First-principles data

| Crystal | Space group | System | Method | Remark | Energy of substitution [eV] |
|---|---|---|---|---|---|
| Mg$_{2}$AgZn | Fm$\bar{3}$m, No. 225 | cadmium-for-silver substitution (CdAg), 1 out of 8 | PBE+D3 | doubtful: it includes the strain energy of another functional's geometry | 0.98 |
| MgSnSb2 | R3m | Bi substituting for Sn, 1 in 7 | r²SCAN | - | 0.58 |
| ZrSSe | Imma, No. 74 | phosphorus-for-selenium substitution (PSe), 1 out of 8 | GGA-PBE | - | 2.01 |
| Co3NiSi8 | Pmmm | Zn substituting for Co (site 2 of 2), 1 in 6 | LDA | - | 3.00 |
| AgIn | P$\bar{6}$m2, No. 187 | gold-for-silver substitution (AuAg), 1 out of 18 | GGA-PBE | - | -0.24 |
| HfZrTiN$_{3}$ | P3m1, No. 156 | molybdenum-for-titanium substitution (MoTi), 1-in-4 doping, with +3% equibiaxial strain parallel to (0001) | LDA | doubtful: it includes the strain energy of another functional's geometry | 2.74 |
| Pt$_{4}$NiSi$_{5}$ | P3m1, No. 156 | palladium-for-platinum substitution (PdPt) (site 2 of 4), 1 out of 12 | GGA-PBE | - | 0.45 |
| InGaTe2 | R-3m | Pd substituting for In, 1 in 7 | GGA-PBEsol | - | -0.29 |
| Pt$_{2}$GeSi | Pmc2$_{1}$, No. 26 | indium-for-germanium substitution (InGe), 1 out of 8 | GGA-PBEsol | doubtful: it includes the strain energy of another functional's geometry | 0.14 |
| Bi2SSb2SeTe4 | - | tin-on-antimony substitution (SnSb) (site 2 of 2) in a sheet, 1 of 4 replaced | MACE-MPA-0 (machine-learned potential) | - | -0.25 |
| SiSn | P1, No. 1 | boron-for-silicon substitution (BSi) (site 4 of 4), 1 out of 16 | PET-MAD-S 1.6 (machine-learned potential) | - | 0.94 |
| BaMg$_{2}$Bi$_{2}$ | P$\bar{3}$m1, No. 164 | potassium-for-barium substitution (KBa), 1 out of 6 | PET-OMat-S (machine-learned potential) | - | 1.36 |
| BePdF$_{6}$ | R$\bar{3}$, No. 148 | platinum-for-palladium substitution (PtPd), 1 out of 4 | LAK | doubtful: it includes the strain energy of another functional's geometry | -0.52 |
| NaFeAs | P4/nmm | Cd substituting for Na, 1 in 8 | TPSS | doubtful: it includes the strain energy of another functional's geometry | 0.85 |
| WMoSe2Te2 | P3m1 | Bi substituting for Se (site 1 of 4), 1 in 16 | r2SCAN+rVV10 | - | 2.40 |
| GeSb2Te4 | R3m | P substituting for Te (next to 3 Sb), 1 in 16 | LDA | doubtful: it includes the strain energy of another functional's geometry | 0.46 |
| Si$_{3}$C$_{2}$Ge | P2$_{1}$, No. 4 | nitrogen-for-carbon substitution (NC) (site 1 of 2), 1 out of 8 | PET-OMat-S (machine-learned potential) | - | -0.45 |
| InAlO$_{3}$ | R3c, No. 161 | silicon-for-aluminum substitution (SiAl), 1 out of 8 | PET-OMat-S (machine-learned potential) | - | 2.14 |
| Bi$_{3}$V$_{3}$N$_{8}$ | Pm, No. 6 | antimony-for-bismuth substitution (Sb$_{\mathrm{Bi}}$) (site 1 of 3), 1 out of 6 | PET-OMat-S (machine-learned potential) | - | -0.33 |
| CuAl$_{2}$S$_{4}$ | - | tin-for-aluminum substitution (SnAl) (4-fold site) in a sheet, 1 out of 8 | revPBE | doubtful: it includes the strain energy of another functional's geometry | 2.35 |
| marcasite-type FeSe2 | Pnnm | Sb substituting for Se, 1 in 16 | SevenNet-l3i5+D3(BJ) (machine-learned potential) | - | 0.42 |
| Ge$_{3}$Si$_{3}$N$_{8}$ | P$\bar{6}$, No. 174 | boron-for-silicon substitution (BSi), 1 out of 6 | PBE+D3(BJ) | doubtful: it includes the strain energy of another functional's geometry | 2.86 |
| HfSSe | P3m1, No. 156 | vanadium-for-hafnium substitution, 1 out of 9 | PBE+D3(BJ) | - | 2.74 |
| SnGeSb$_{2}$Te$_{5}$ | Cm, No. 8 | arsenic-for-tellurium substitution (AsTe) (site 2 of 5), 1 out of 20 | PET-OMat-S (machine-learned potential) | - | 0.87 |